At the PBEsol level, Sr2WMoO6 (Fm-3m) (remark: doubtful) shows a bulk modulus of 200 GPa.